optB88-vdW//rev-vdW-DF2 predicts that the reaction N2H4* → 2 NH2* on Ru(10-15) precovered with 8.9 NH per nm² (1.35 nm² cell) (remark: the same calculation in rev-vdW-DF2 missed its lab check on clean surfaces' barriers; the layer rearranges into a higher form than its reference, and a lower one may exist; any barrier to entering the layer is left out) has a transition-state energy referenced to the vapor-phase reactant of -0.43 eV.